First-principles data

Within r2SCAN, Ca<sub>Ga</sub> in ordered Ga<sub>0.75</sub>Al<sub>0.25</sub>P (space group P-43m) (an ordered alloy) is found to have a Bader charge of the Ca atom in charge state 0 of 1.42 e and a Bader charge of the Ca atom in charge state -1 of 1.41 e.